According to phonons at Γ and the response to a field (r2SCAN), wurtz-stannite CdCu2Se4Si has a static dielectric constant ε_s (AMSET input) of 10.6 and an effective polar optical phonon energy ħω_po of 22 meV.
At the r2SCAN level, Nb4SiC2 in Cmcm shows a magnetization M of 0.00 μB per atom.
According to r2SCAN, BaBiLa in No. 139 has a theoretical density of 6.66 g/cc, a signed distance to the hull of all other phases (positive above) of 21 meV atom⁻¹, a crystal binding energy relative to isolated atoms of 3.71 eV/atom and a DOS(E_F) of 0.86 per eV per atom.
According to PBEsol, the (103) surface of Tc2Al in I4/mmm has an E_surf of 2.90 J/m2.
According to HSE06, AsSr in No. 189 has a calculated band gap of 0.66 eV.
At the r2SCAN level, the (310) face of Mg3OSn in No. 221 shows a work function Φ of 3.85 eV.
At the derived from AMSET without the carriers' screening of phonons (r2SCAN's bands fitted to HSE06's, with spin-orbit coupling), and from the phonons' Boltzmann equation (r2SCAN) level, Ba9CN10Nb2O in No. 2 shows a dimensionless figure of merit at 900 K, optimized over hole concentration, with the phonon thermal conductivity scaled from 300 K of 0.0455.
According to r2SCAN, harmonic, YGaN2 in Pna21 has a highest frequency in the r²SCAN phonon dispersion of 708 cm-1, a lowest r2SCAN phonon frequency at zone-boundary points q = G/2 (negative if imaginary) of 52 cm-1, a r2SCAN ratio of the top to the bottom of the first phonon gap (1 if gapless) of 1.22 and a volumetric lattice heat capacity C_V/V at 298 K from r2SCAN harmonic phonons of 2.222 MJ/(m³·K).
According to r2SCAN, the (110) surface of LuNi4As2 in P42/mnm (no spin) has an E_surf of 1.55 J/m2.
At the r2SCAN level, MnNi6Zn in P4/mmm shows a ρλ figure of merit of 9.4 10⁻¹⁶ Ω m², a ρ_0λ along the optimal transport axis of 8.7 10⁻¹⁶ Ω m², a worst-axis ρλ product of 9.8 10⁻¹⁶ Ω m² and a spin polarization of the current (negative for minority spin) of 59 %.
At the DD-RSH-CAM with spin-orbit coupling level, cristobalite-like germanium diselenide in No. 122 shows a calculated smallest vertical gap relative to the band gap E_g, both from DD-RSH-CAM of 0.37 eV.
According to r2SCAN, GaIn3O6 in No. 148 has a calculated band gap of 2.03 eV.
According to r2SCAN, O6Si2Sn in No. 15 has an elastic shear modulus of 66 GPa and a Young's modulus E of 165 GPa.
At the G₀W₀@r2SCAN (with r2SCAN's spin-orbit coupling added) level, Bi3O2S3 in I4/mmm shows a calculated smallest direct gap from G0W0 with spin-orbit coupling of 0.60 eV and a calculated G0W0+SOC direct–fundamental gap difference of 0.00 eV.
According to r2SCAN, β-aluminium titanate has a Λ at κ_cum/κ_L = 0.5 (r2SCAN phonon BTE, 300 K) of 88.9 nm and a Γ_4ph/Γ_total of heat-carrying phonons at 300 K (r2SCAN, BTE) of 8.0 %.
At the r2SCAN level, the (110) face of GaNaTe4Zn2 in No. 121 shows an E_surf of 0.25 J/m2.